Computed values

| formula | space group | system | functional | atomic volume [A^3/atom] |
|---|---|---|---|---|
| WMoGeSi3 | Cm | - | PET-OMAD-S (machine-learned potential) | 13.7 |
| WPt3 | P63/mmc | - | LDA | 14.8 |
| SrSb2 | P21/m | - | r²SCAN | 32.7 |
| Zr2PtPd | Cmmm | - | r²SCAN | 18.5 |
| Li2InBS4 | I-4 | - | WC | 18.8 |
| TaV2SiC4 | P3m1 | biaxially strained by +2% in the (10-10) plane | PET-OMat-S (machine-learned potential) | 12.2 |
| ordered HgS0.2Se0.2Te0.6 | R3m | uniaxially strained by +1% along [0001] | Stillinger-Weber (force field) | 30.8 |
| ZrPt2Cu | I4/mmm | - | PET-OMAD-S (machine-learned potential) | 15.4 |